First-principles data

Sr2InIrO6 [P21/c], (001) surface, ending in Sr2O2 over 2 O, from the bulk band edges
functional: r²SCAN
electron affinity (EA): 2.69 eV

beta-ferric molybdate (100) surface, outermost layer O, subsurface O and MoO
functional: r²SCAN+U
surface formation energy: 0.33 J/m²

CuAlP2Se6 [R3]
functional: r²SCAN+rVV10 with HSE06 band edges
depth of the n-type pinning level below EC: 1.25 eV

BaAg2MgV2O8 [P-3], vanadium-site vacancy
functional: r²SCAN with HSE06 band edges
(0/-) defect level above the top of the valence band: 1.97 eV
(0/-) defect level below the bottom of the conduction band: 2.45 eV
(-/2-) defect level above the top of the valence band: 2.23 eV
(-/2-) defect level below the bottom of the conduction band: 2.19 eV
(2-/3-) defect level above the top of the valence band: 2.39 eV
(2-/3-) defect level below the bottom of the conduction band: 2.04 eV